Calculated properties

BEEF-vdW run on HfAuIn [P-6m2] finished: near-Fermi-level density of states (DOS, window half-width ≈ 0.2 eV) = 0.569 states/eV per atom, Fermi velocity averaged over the Fermi surface = 4.763 10⁵ m/s